formula & symmetry & functional & remark & result \\
\hline
ScY2K3S6 & C2/m & r2SCAN + spin-orbit coupling & - & VB spin splitting 0.00 meV; spin-splitting parameter α of the valence band 0.00 eV Å; spin splitting of the conduction band 0.00 meV; spin-splitting coefficient αCB 0.00 eV Å \\
half-Heusler BiPtEr & - & DFT (r2SCAN) & 4f levels left out & computed energy gap 0.00 eV \\